DFT results

Task: estimate the PW91 result for TaVO₅ in I4mm, no. 107 (at a pressure of 4 GPa).
Answer: calculated lowest direct bandgap 0.245 eV